{"compound": "Ca2AgIn5", "space_group": "I4/mmm, no. 139", "system": "H_i^{0} defect, 32-atom supercell, elemental reference states", "method": "MS-PBEl", "remark": "doubtful: it includes the strain energy of another functional's geometry", "formation energy [eV]": 0.11}
{"compound": "Co4ZnSi3", "space_group": "R3, no. 146", "system": "Zn_Co^{0} defect (next to 6 Co, 5 Si and 2 Zn), 32-atom supercell, elemental reference states", "method": "HSE06", "remark": "doubtful: it includes the strain energy of another functional's geometry", "formation energy [eV]": 1.54}
{"compound": "Sc6RuP2", "space_group": "P31m", "system": "neutral Sc vacancy (12-fold site), 27-atom cell, from the pure elements", "method": "r2SCAN", "formation energy [eV]": 1.46}
{"compound": "Fe2IrCo5", "space_group": "I4/mmm, no. 139", "system": "Co_Fe^{0} defect, 32-atom supercell, elemental reference states", "method": "PBEsol", "formation energy [eV]": 0.37}